| Compound | System | Method | Remark | Result |
|---|---|---|---|---|
| pair of neutral Ge and Hg atoms in vacuum | lowest-lying state found, central collision (b = 0), energy in the centre-of-mass frame | scalar-relativistic ωB97M-V | not checked against measurements | distance of closest approach r0 at E = 1000 eV 0.683 Å; distance of closest approach r0 at E = 3000 eV 0.504 Å |
| an isolated pair of neutral Cu and Hf atoms | lowest electronic state found, head-on collision, by centre-of-mass energy | scalar-relativistic LDA | not checked against measurements | distance of closest approach r0 at E = 300 eV 0.852 Å; distance of closest approach r0 at E = 1000 eV 0.645 Å; distance of closest approach r0 at E = 3000 eV 0.4712 Å |
| pair of neutral Ir and Pb atoms in vacuum | lowest-lying state found, central collision (b = 0), energy in the centre-of-mass frame | scalar-relativistic LDA | not checked against measurements | distance of closest approach r0 at E = 300 eV 1.045 Å; distance of closest approach r0 at E = 1000 eV 0.795 Å; distance of closest approach r0 at E = 3000 eV 0.598 Å |
| pair of neutral Rh and Lu atoms in vacuum | lowest-lying state found, central collision (b = 0), energy in the centre-of-mass frame | scalar-relativistic LDA | not checked against measurements | distance of closest approach r0 at E = 1 eV 1.624 Å; distance of closest approach r0 at E = 3 eV 1.586 Å; distance of closest approach r0 at E = 10 eV 1.495 Å; distance of closest approach r0 at E = 30 eV 1.349 Å; distance of closest approach r0 at E = 100 eV 1.137 Å; distance of closest approach r0 at E = 300 eV 0.929 Å |
| pair of neutral Cu and Pt atoms in vacuum | lowest-lying state found, central collision (b = 0), energy in the centre-of-mass frame | scalar-relativistic MP2 | not checked against measurements; lacks spin-orbit coupling, which matters here | distance of closest approach r0 at E = 1 eV 1.773 Å; distance of closest approach r0 at E = 3 eV 1.696 Å; distance of closest approach r0 at E = 10 eV 1.543 Å; distance of closest approach r0 at E = 100 eV 1.101 Å |
| pair of neutral Ne and Ag atoms in vacuum | lowest-lying state found, central collision (b = 0), energy in the centre-of-mass frame | scalar-relativistic MP2 | not checked against measurements | distance of closest approach r0 at E = 1000 eV 0.4888 Å; distance of closest approach r0 at E = 3000 eV 0.3205 Å |
| an isolated pair of neutral O and Os atoms | lowest electronic state found, head-on collision, by centre-of-mass energy | scalar-relativistic MP2 | not checked against measurements | distance of closest approach r0 at E = 300 eV 0.678 Å; distance of closest approach r0 at E = 1000 eV 0.4822 Å; distance of closest approach r0 at E = 3000 eV 0.3279 Å |
| pair of neutral Cr and W atoms in vacuum | lowest-lying state found, central collision (b = 0), energy in the centre-of-mass frame | scalar-relativistic CCSD(T) | not checked against measurements; lacks spin-orbit coupling, which matters here; less sure, as one determinant describes the pair poorly | distance of closest approach r0 at E = 1 eV 1.547 Å; distance of closest approach r0 at E = 10 eV 1.383 Å; distance of closest approach r0 at E = 30 eV 1.236 Å |
| pair of neutral Y and Re atoms in vacuum | lowest-lying state found, central collision (b = 0), energy in the centre-of-mass frame | scalar-relativistic r2SCAN | not checked against measurements | distance of closest approach r0 at E = 300 eV 0.939 Å; distance of closest approach r0 at E = 1000 eV 0.703 Å; distance of closest approach r0 at E = 3000 eV 0.517 Å |
| an isolated pair of neutral Ni and Lu atoms | lowest electronic state found, head-on collision, by centre-of-mass energy | scalar-relativistic r2SCAN | not checked against measurements | distance of closest approach r0 at E = 1000 eV 0.638 Å; distance of closest approach r0 at E = 3000 eV 0.4649 Å |
| pair of neutral Cu and Kr atoms in vacuum | lowest-lying state found, central collision (b = 0), energy in the centre-of-mass frame | scalar-relativistic ωB97M-V | not checked against measurements | distance of closest approach r0 at E = 1 eV 2.059 Å; distance of closest approach r0 at E = 3 eV 1.810 Å; distance of closest approach r0 at E = 10 eV 1.541 Å; distance of closest approach r0 at E = 30 eV 1.291 Å; distance of closest approach r0 at E = 100 eV 1.021 Å; distance of closest approach r0 at E = 300 eV 0.804 Å |
| pair of neutral H and Kr atoms in vacuum | lowest-lying state found, central collision (b = 0), energy in the centre-of-mass frame | scalar-relativistic r2SCAN | not checked against measurements | distance of closest approach r0 at E = 1 eV 1.701 Å; distance of closest approach r0 at E = 3 eV 1.348 Å; distance of closest approach r0 at E = 10 eV 0.991 Å; distance of closest approach r0 at E = 30 eV 0.735 Å; distance of closest approach r0 at E = 100 eV 0.493 Å; distance of closest approach r0 at E = 300 eV 0.3065 Å |